First-principles data

formula, symmetry, system, method, result, experiment
ordered LiMgAs0.5P0.5, "P-4m2, #115", "SL with (m, n) = (1, 1)", rSCAN, formation energy -0.9 eV per atom, -
ordered MgAl0.75Ga0.25AsO, "P1, #1", -, DFT-r2SCAN, static dielectric constant 12, -
Ba2Sr2As2O, I4/mmm, -, TASK, electron effective mass 0.31 electron masses, -
CuCrO2 (cuprous chromite), "Cmcm, #63", uniaxially strained by -1.5% along [100], PBEsol+DMFT, calculated band gap 1.8 eV, unstrained CuCrO2 (R-3m): band gap = 3.2 eV